Task: estimate the r²SCAN molecular dynamics result for the recoil ejection of I from the surface of H-terminated Si(100)-(2×1) (initially one H per dimer atom) with 6.8 H atoms per nm² replaced by I (outermost I atom with 1 I-Si bond to the surface, 3.732 eV recoil along the outward surface normal, 1.18 nm² cell, 0 K, single trajectory).
Answer: out-of-plane kinetic energy of the iodine atom at 23.62 fs 3.03 eV, out-of-plane kinetic energy of the iodine atom at 47.47 fs 2.15 eV, out-of-plane kinetic energy of the iodine atom at 79.26 fs 1.27 eV, out-of-plane kinetic energy of the iodine atom at 122.98 fs 0.71 eV and out-of-plane kinetic energy of the iodine atom at 174.65 fs 0.53 eV